compound & case & functional & remark & result \\
\hline
aqueous reaction HfF3-OSi(OH)3 + HF (Hf–O cleavage, Hf silicate cluster model) & 3 further explicit waters, etchant at 1 mol/L, a path on which the metal first binds the new group & ωB97M-V/C-PCM//B3LYP-D4 & this method missed its lab check; the change with temperature is unreliable; the metal has fewer neighbors than in many solids, so may react far more easily than its film; the metal may hold too few waters; ωB97M-V's barriers on metals are below measured ones; forms with a further bridge, which can be much lower, were left out & log10 k (Eyring, per bond, k in s⁻¹, 80 °C, 1 M etchant) 9.4 \\
the aqueous oxidation of the Si-As bond of SiH2(OH)-AsH2 (a cluster model of arsenic-doped silicon) by peracetic acid with HF & 3 further explicit waters, etchant at 1 mol/L, its parts already together, multistep oxidation & r2SCAN-D4/SMD//B3LYP-D4 & this method missed its lab check; the change with temperature is unreliable & log10 of the Eyring rate constant per bond (s⁻¹) at 80 °C and 1 M preassociated etchant 2.8 \\
aqueous cleavage of the Zn-O bond of Zn(OH)(H2O)2-OSn(OH)3 (a cluster model of an oxide of In, Ga, Zn or Sn, such as IGZO or ITO) by water & 3 further explicit waters, in pure water, hydrolysis & PBE0-D3(BJ)/SMD//B3LYP-D4 & this method missed its lab check; the change with temperature is unreliable; the metal has fewer neighbors than in many solids, so may react far more easily than its film; the metal may hold too few waters; ωB97M-V's barriers on metals are below measured ones; forms with a further bridge, which can be much lower, were left out & decadic logarithm of the Eyring–Polanyi rate per bond in s⁻¹ at 80 °C in neat water 7.6; decadic logarithm of the Eyring–Polanyi rate per bond in s⁻¹ at 160 °C in neat water 8.7 \\
aqueous cleavage of the Si-H bond of Si-H on the dimer of a nine-atom cage cut from Si(100) and capped with H (a cluster model of silicon) by OH⁻ with N(CH3)4⁺ & 3 further explicit waters, etchant at 1 mol/L, its parts already together, associative path & PBE0-D3(BJ)/SMD//B3LYP-D4 & this method missed its lab check; the change with temperature is unreliable & log10 of the Eyring rate constant per bond (s⁻¹) at 80 °C and 1 M preassociated etchant 2.5 \\
Si-Si bond oxidation by H2O2 in water (silicon cluster model Si(OH)3-SiH2OH) & 3 further explicit waters, etchant at 1 mol/L, multistep oxidation & DLPNO-CCSD(T)/CBS//B3LYP-D4 plus ωB97M-V/SMD solvation & this method missed its lab check; the change with temperature is unreliable & log10 k (Eyring, per bond, k in s⁻¹, 80 °C, 1 M etchant) -2.1 \\
aqueous cleavage of the Si-O bond of the silicon oxynitride cluster model Si(NH2)2(OH)-OSiH3 by HF with H3PO4 & 3 further explicit waters, etchant at 1 mol/L, its parts already together, associative path & r2SCAN-D4/SMD//B3LYP-D4 & this method missed its lab check; the change with temperature is unreliable; probably overstates the barrier, as another protonated group would leave first & log10 of the Eyring rate constant per bond (s⁻¹) at 80 °C and 1 M preassociated etchant 3.8; log10 of the Eyring rate constant per bond (s⁻¹) at 160 °C and 1 M preassociated etchant 5.4 \\
Si-O bond breaking by OH⁻ in the water-solvated Si(CH3)F2-OSiH3 cluster model of a low-permittivity organosilicate & 3 further explicit waters, etchant at 1 mol/L, associative path & ωB97M-V/C-PCM//B3LYP-D4 & this method missed its lab check; the change with temperature is unreliable & log10 k (Eyring, per bond, k in s⁻¹, 80 °C, 1 M etchant) 4.7 \\
breaking of the Sc-N bond in a cluster model of ScN, ScF2(H2O)-NHSc(OH)2(H2O), on reaction with HF in the aqueous phase & 3 further explicit waters, etchant at 1 mol/L, a path on which the metal first binds the new group & PBE0-D3(BJ)/SMD//B3LYP-D4 & this method missed its lab check; the change with temperature is unreliable; the metal has fewer neighbors than in many solids, so may react far more easily than its film; the metal may hold too few waters; ωB97M-V's barriers on metals are below measured ones; forms with a further bridge, which can be much lower, were left out & log10 k (Eyring, per bond, k in s⁻¹, 80 °C, 1 M etchant) 6.1 \\
cleavage of the SiHF-Si back bond (the Si-Si bond) by aqueous OH⁻ and N(CH3)4⁺ on an edge of a ten-atom Si cluster capped with H, representing a Si(100) face & 3 further explicit waters, etchant at 1 mol/L, its parts already together, associative path & r2SCAN-D4/SMD//B3LYP-D4 & this method missed its lab check; the change with temperature is unreliable; rough, as its top isn't a saddle & log10 of the Eyring rate constant per bond (s⁻¹) at 80 °C and 1 M preassociated etchant 7.2 \\
the aqueous cleavage of the Si-P bond of SiH2(OH)-PH2 (a cluster model of phosphorus-doped silicon) by NH2O⁻ & 3 further explicit waters, etchant at 1 mol/L, associative path & LC-ωPBE-D3(BJ)/SMD//B3LYP-D4 & this method missed its lab check; the change with temperature is unreliable & log10 k (Eyring, per bond, k in s⁻¹, 80 °C, 1 M etchant) 7.8 \\
H3PO4-mediated Si–N bond breaking with H3O⁺ participation in the Si(NHSiH3)F2-NHSiH3 cluster model of SiN_x in aqueous media & 3 further explicit waters, etchant at 1 mol/L, its parts already together, associative path & PBE0-D3(BJ)/SMD//B3LYP-D4 & this method missed its lab check; the change with temperature is unreliable; ωB97M-V's Si-N barriers are far below those from measured etch rates & log10 of the Eyring rate constant per bond (s⁻¹) at 80 °C and 1 M preassociated etchant 3.9; log10 of the Eyring rate constant per bond (s⁻¹) at 160 °C and 1 M preassociated etchant 3.8 \\
aqueous-phase Si–N bond cleavage by H2O in the silicon nitride model cluster Si(OH)3-NHSiH3 & 4 further explicit waters, in pure water, associative path & r2SCAN-D4/SMD//B3LYP-D4 & this method missed its lab check; the change with temperature is unreliable; ωB97M-V's Si-N barriers are far below those from measured etch rates & decadic logarithm of the Eyring–Polanyi rate per bond in s⁻¹ at 80 °C in neat water 1.0; decadic logarithm of the Eyring–Polanyi rate per bond in s⁻¹ at 160 °C in neat water 1.2 \\
aqueous-phase acidic Si–Cl hydrolysis with H3O⁺ in a Si(SiH3)3–Cl cluster representing silicon after halogen etching & no further explicit waters, etchant at 1 mol/L, direct path with no adduct & DLPNO-CCSD(T)/CBS//B3LYP-D4 plus ωB97M-V/SMD solvation & this method missed its lab check; the change with temperature is unreliable; with so few waters the barrier may be far off & log10 k (Eyring, per bond, k in s⁻¹, 80 °C, 1 M etchant) -18.0; log10 k (Eyring, per bond, k in s⁻¹, 160 °C, 1 M etchant) -13.3 \\
SiF2-Si bond along an edge of a ten-atom silicon cage with H caps, as on Si(100), under aqueous peracetic acid/HF oxidation & 3 further explicit waters, etchant at 1 mol/L, its parts already together, multistep oxidation & LC-ωPBE-D3(BJ)/SMD//B3LYP-D4 & this method missed its lab check; the change with temperature is unreliable & log10 of the Eyring rate constant per bond (s⁻¹) at 80 °C and 1 M preassociated etchant 0.4 \\
breaking of the In-N bond in a cluster model of InN, InCl2(H2O)-NHIn(OH)2(H2O), on reaction with HF in the aqueous phase & 3 further explicit waters, etchant at 1 mol/L, a path on which the metal first binds the new group & ωB97M-V/C-PCM//B3LYP-D4 & this method missed its lab check; the change with temperature is unreliable; the metal has fewer neighbors than in many solids, so may react far more easily than its film; the metal may hold too few waters; ωB97M-V's barriers on metals are below measured ones; forms with a further bridge, which can be much lower, were left out & log10 k (Eyring, per bond, k in s⁻¹, 80 °C, 1 M etchant) 5.2 \\
H3PO4-induced Ge–O bond rupture in the germanium model cluster Ge(GeH3)3–OH in aqueous media & 3 further explicit waters, etchant at 1 mol/L, associative path & ωB97M-V/C-PCM//B3LYP-D4 & this method missed its lab check; rough, as its top isn't a saddle & log10 k (Eyring, per bond, k in s⁻¹, 25 °C, 1 M etchant) 1.3 \\
aqueous Si(OSiH3)(OH)2-OSiH3 + OH⁻ reaction (Si–O cleavage, SiO2 cluster model) & 4 further explicit waters, etchant at 1 mol/L, associative path & PBE0-D3(BJ)/SMD//B3LYP-D4 & this method missed its lab check; the change with temperature is unreliable & log10 k (Eyring, per bond, k in s⁻¹, 80 °C, 1 M etchant) 2.1 \\
aqueous ScF2(H2O)-NHSc(OH)2(H2O) + HF2⁻ reaction (Sc–N cleavage, ScN cluster model) & 3 further explicit waters, etchant at 1 mol/L, a path on which the metal first binds the new group & LC-ωPBE-D3(BJ)/SMD//B3LYP-D4 & this method missed its lab check; the change with temperature is unreliable; the metal has fewer neighbors than in many solids, so may react far more easily than its film; the metal may hold too few waters; ωB97M-V's barriers on metals are below measured ones; forms with a further bridge, which can be much lower, were left out & log10 k (Eyring, per bond, k in s⁻¹, 80 °C, 1 M etchant) 6.2 \\
the aqueous cleavage of the Si-O bond of Si(OH)3-OB(OH)2 (a cluster model of borosilicate glass) by HF with H3PO4 & 3 further explicit waters, etchant at 1 mol/L, its parts already together, associative path & PBE0-D3(BJ)/SMD//B3LYP-D4 & this method missed its lab check; the change with temperature is unreliable & log10 of the Eyring rate constant per bond (s⁻¹) at 80 °C and 1 M preassociated etchant 1.7; log10 of the Eyring rate constant per bond (s⁻¹) at 160 °C and 1 M preassociated etchant 1.8 \\
aqueous cleavage of the Si-C bond of Si(OH)-CH2 at a corner of the cage Si4(CH2)6, whose other corners bear H (a cluster model of SiC) by acid hydrolysis with H3O⁺ & 3 further explicit waters, etchant at 1 mol/L, dissociative path & ωB97M-V/C-PCM//B3LYP-D4 & this method missed its lab check; the change with temperature is unreliable; probably too high, as the hydronium must stay beside the bond & log10 k (Eyring, per bond, k in s⁻¹, 80 °C, 1 M etchant) -11.8; log10 k (Eyring, per bond, k in s⁻¹, 160 °C, 1 M etchant) -9.1 \\
aqueous cleavage of the Si-N bond of Si(OSi(OH)3)(OH)2-NHSiH3 (a cluster model of nitride with silica on it) by HF2⁻ with NH4⁺ & 3 further explicit waters, etchant at 1 mol/L, its parts already together, associative path & PBE0-D3(BJ)/SMD//B3LYP-D4 & this method missed its lab check; the change with temperature is unreliable; ωB97M-V's Si-N barriers are far below those from measured etch rates & log10 of the Eyring rate constant per bond (s⁻¹) at 80 °C and 1 M preassociated etchant 4.9 \\
aqueous-phase scission of the Si-N linkage of the cluster Si(NHSiH3)(OH)2-NHSiH3 (model for Si3N4) by HO2⁻, keeping the anion's O-O bond unbroken & 3 further explicit waters, etchant at 1 mol/L, associative path & r2SCAN-D4/SMD//B3LYP-D4 & this method missed its lab check; the change with temperature is unreliable; ωB97M-V's Si-N barriers are far below those from measured etch rates & log10 k (Eyring, per bond, k in s⁻¹, 80 °C, 1 M etchant) 4.6 \\
the aqueous cleavage of the Si-O bond of Si(OSiH3)(OH)2-OSiH3 (a cluster model of SiO2) by H3PO4 & 2 further explicit waters, etchant at 1 mol/L, associative path & LC-ωPBE-D3(BJ)/SMD//B3LYP-D4 & this method missed its lab check; the change with temperature is unreliable & log10 k (Eyring, per bond, k in s⁻¹, 80 °C, 1 M etchant) 1.9; log10 k (Eyring, per bond, k in s⁻¹, 160 °C, 1 M etchant) 1.9 \\
aqueous cleavage of the Ge-Si bond of Ge(OH)2-Si on an edge of a ten-atom cage cut from silicon and capped with H, as on a (100) face, with Si elsewhere (a cluster model of SiGe) by HF2⁻ & 3 further explicit waters, etchant at 1 mol/L, associative path & ωB97M-V/C-PCM//B3LYP-D4 & this method missed its lab check; the change with temperature is unreliable; ωB97M-V's barriers for Ge and SiGe are far above those from measured etch rates & log10 k (Eyring, per bond, k in s⁻¹, 80 °C, 1 M etchant) -6.5 \\
the aqueous cleavage of the Ge-S bond of GeH2(OH)-SGeH3 (a cluster model of GeS2) by water & 3 further explicit waters, in pure water, associative path & PBE0-D3(BJ)/SMD//B3LYP-D4 & this method missed its lab check; rough, as its top isn't a saddle & decadic logarithm of the Eyring–Polanyi rate per bond in s⁻¹ at 25 °C in neat water -1.7 \\
the aqueous cleavage of the Ge-N bond of GeF3-NHGe(OH)3 (a cluster model of the oxidised surface of a nitride of Ge) by HF with H3O⁺ & 3 further explicit waters, etchant at 1 mol/L, its parts already together, associative path & LC-ωPBE-D3(BJ)/SMD//B3LYP-D4 & this method missed its lab check; the change with temperature is unreliable; rough, as its top isn't a saddle & log10 of the Eyring rate constant per bond (s⁻¹) at 80 °C and 1 M preassociated etchant 5.8 \\
aqueous-phase oxidation of GeH3-SiH3 (a model cluster for SiGe) with H2SO5 at the Ge-Si bond & 3 further explicit waters, etchant at 1 mol/L, its parts already together, one-step oxidation & ωB97M-V/C-PCM//B3LYP-D4 & this method missed its lab check; the change with temperature is unreliable; ωB97M-V's barriers for Ge and SiGe are far above those from measured etch rates & log10 of the Eyring rate constant per bond (s⁻¹) at 80 °C and 1 M preassociated etchant -10.9; log10 of the Eyring rate constant per bond (s⁻¹) at 130 °C and 1 M preassociated etchant -9.0 \\
B-O cleavage by aqueous H2PO4⁻ etchant in a BF2-OSi(OH)3 cluster model of BSG (borosilicate glass) & 3 further explicit waters, etchant at 1 mol/L, associative path & ωB97M-V/C-PCM//B3LYP-D4 & this method missed its lab check; the change with temperature is unreliable; rough, as its top isn't a saddle & log10 k (Eyring, per bond, k in s⁻¹, 80 °C, 1 M etchant) 1.8; log10 k (Eyring, per bond, k in s⁻¹, 160 °C, 1 M etchant) 4.0 \\
the aqueous cleavage of the Si-Si bond of Si(OH)3-SiF3 (a cluster model of silicon) by F⁻ & 3 further explicit waters, etchant at 1 mol/L, associative path & LC-ωPBE-D3(BJ)/SMD//B3LYP-D4 & this method missed its lab check; the change with temperature is unreliable & log10 k (Eyring, per bond, k in s⁻¹, 80 °C, 1 M etchant) 6.2 \\
the aqueous oxidation of the Ge-Si bond of Ge(OH)-Si at a corner of a ten-atom cage cut from silicon and capped with H, as on a (111) face, with Si elsewhere (a cluster model of SiGe) by peracetic acid & 3 further explicit waters, etchant at 1 mol/L, multistep oxidation & ωB97M-V/C-PCM//B3LYP-D4 & this method missed its lab check; the change with temperature is unreliable; ωB97M-V's barriers for Ge and SiGe are far above those from measured etch rates & log10 k (Eyring, per bond, k in s⁻¹, 80 °C, 1 M etchant) -0.9 \\
aqueous oxidation of the Si-Si bond of SiH-Si at a corner of a ten-atom cage cut from silicon and capped with H, as on a (111) face (a cluster model of silicon) by H2O2 with F⁻ & 3 further explicit waters, etchant at 1 mol/L, its parts already together, multistep oxidation & LC-ωPBE-D3(BJ)/SMD//B3LYP-D4 & this method missed its lab check; the change with temperature is unreliable & log10 of the Eyring rate constant per bond (s⁻¹) at 80 °C and 1 M preassociated etchant -8.0 \\
the aqueous cleavage of the Si-N bond of SiF3-NHSiH3 (a cluster model of silicon nitride) by water (helped by H2SO4) & 3 further explicit waters, etchant at 1 mol/L, its parts already together, associative path & PBE0-D3(BJ)/SMD//B3LYP-D4 & this method missed its lab check; the change with temperature is unreliable; rough, as its top isn't a saddle; ωB97M-V's Si-N barriers are far below those from measured etch rates & log10 of the Eyring rate constant per bond (s⁻¹) at 80 °C and 1 M preassociated etchant 5.6; log10 of the Eyring rate constant per bond (s⁻¹) at 160 °C and 1 M preassociated etchant 5.1 \\